DFT results

ωB97X-D3(BJ) run on gaseous SiH3(iPr-amd), name: (N,N'-diisopropylacetamidinato)silane finished: min. Si-H distance (centre to ligand) = 1.481 Å, longest Si–H distance from the central atom to a ligand = 1.494 Å, min. Si-N distance (centre to ligand) = 1.766 Å, longest Si–N distance from the central atom to a ligand = 2.531 Å, minimum H-Si-H angle = 106 deg, maximum H–Si–H valence angle = 112 deg
ωB97X-D3(BJ) run on gaseous SiH2(CF3)⁺, singlet, rearranged, cation of: dihydrido(trifluoromethyl)silicon finished: shortest Si–H interatomic distance = 1.466 Å, internuclear separation R(Si–C) = 2.015 Å
PBE0-D3(BJ) run on gaseous SiH3(NEt2) finished: smallest Si-H interatomic distance, central atom to ligand = 1.486 Å, longest Si-H bond length, centre to ligand = 1.497 Å, Si-N bond length (central atom to ligand) = 1.716 Å, IAO charge on the central Si = 0.78 e, atoms-in-molecules (AIM) charge of the central Si atom = 2.83 e
ωB97X-D3(BJ) run on gaseous SiH3Cl⁻, doublet, anion of: chlorosilane (remark: the ion is at best metastable) finished: min. Si-H distance (centre to ligand) = 1.499 Å, longest Si–H distance from the central atom to a ligand = 1.554 Å, internuclear separation R(Si–Cl) = 2.491 Å, minimum Cl-Si-H angle = 92 deg, maximum Cl–Si–H valence angle = 160 deg, minimum H-Si-H angle = 100 deg
ωB97X-D3(BJ) run on gaseous SiH3(OCH2CF3)⁻, doublet, anion of: (2,2,2-trifluoroethoxy)silane (remark: the ion is at best metastable) finished: min. Si-H distance (centre to ligand) = 1.503 Å, longest Si–H distance from the central atom to a ligand = 1.572 Å, internuclear separation R(Si–O) = 1.826 Å, minimum H-Si-H angle = 96 deg, maximum H–Si–H valence angle = 110 deg, minimum H-Si-O angle = 91 deg